Calculated properties

| compound | symmetry | system | method | remark | E_form [eV] |
|---|---|---|---|---|---|
| rhombohedral MnO | R-3m | v_Mn⁰ center, 28-atom cell, Mn-rich | LDA | doubtful: it includes the strain energy of another functional's geometry | 0.30 |
| orthorhombic VPtNi | Pmmm | Va_V⁰ center (next to 2 Ni, 8 Pt and 2 V), 36-atom cell, from the pure elements | PBEsol | - | 2.93 |
| rhombohedral GaAlO3 | R32 | v_Ga⁰ center, 40-atom cell, from the pure elements | PET-OMat-S+D3(BJ) (machine-learned potential) | - | 8.80 |
| trigonal In3Al3P5As | P3m1 | As_i⁰ center, 36-atom cell, from the pure elements | SevenNet-l3i5 (machine-learned potential) | - | 2.12 |